DFT results

trigonal zirconium disulfide (ZrS2) [P-3m1, #164] (-1.5% biaxial strain in the (0001) plane) was studied in PET-OMat-S+D3(BJ) (machine-learned potential), where its elastic strain energy equals 4.486 meV per atom and its average in-plane stress (tensile positive) equals -2.306 GPa.
Mn2SnO5 [Cmcm] was studied in PBE+U, where its V/N equals 12.9 Å^3/atom.